hexagonal YPdAs (11-20) surface [P6_3mc], 6.4 Å thick film by TASK => electron affinity 3.33 eV
monoclinic LaAg5Zn7 (100) surface [C2], 13.7 Å thick film by PBEsol => mean distance to the nearest neighbour 2.638 Å, distance between the film's outermost nuclei 13.69 Å, shortest distance between two atoms 2.543 Å
orthorhombic CaZnAl (100) surface [Imm2], 6.8 Å thick film by SevenNet-l3i5 (machine-learned potential) => surface energy 0.72 J/m2
tetragonal Hf2Rh2Au (101) surface [P4/mbm], 10.3 Å thick film by r²SCAN => surface energy 1.87 J/m2
A15 Nb3Ir, Co-on-Nb substitution (CoNb), on 1 of 24 sublattice sites by r2SCAN+rVV10 => density of states within about 0.4 eV of the Fermi level 0.726 states/eV per atom
TaW2B4 [Immm] by PBEsol (remark: doubtful: it relaxed to a cell whose proportions differ from the given one's by over 8%) => volume 9.7 Å³/atom
Ag3TaSSe3 [R3m], Mg substituting for Ag, 1 in 12 by HSE06 => theoretical widest gap near the Fermi level 1.462 eV, theoretical gap between filled and empty levels 0.728 eV, net spin moment of the cell 1 μB, largest spin moment on one atom 0.406 μB
BiInO3 [Pna21], (010) surface, 11.3 Å film by HSEsol => ionization energy 6.38 eV